First-principles data

Formula & Symmetry & Method & Lowest Γ-point phonon frequency excluding acoustic modes (imaginary reported as negative) [1/cm] \\
\hline
GaAl$_{4}$As$_{2}$Sb$_{3}$ & I-4m2, no. 119 & PBEsol & 50.28 \\
Sr$_{2}$CuGe$_{2}$ & C2/m, no. 12 & PET-OMat-S (machine-learned potential) & 59.57 \\
SnGe$_{4}$S$_{3}$Te$_{2}$ & R3m, no. 160 & PBEsol & 37.73 \\
Ti$_{3}$Cu$_{2}$ & I4/mmm, no. 139 & EAM (force field) & 141.2 \\
HfZr$_{2}$Rh$_{2}$NiAl$_{3}$ & Amm2, no. 38 & MACE-MPA-0 (machine-learned potential) & 96.20 \\
ScAgGe & P-6m2, no. 187 & PBEsol & 94.41 \\
TiTa$_{2}$Mo & Immm, no. 71 & EAM (force field) & 99.67 \\
HfPdCuIn & F-43m & PET-OMAD-S (machine-learned potential) & 110.2 \\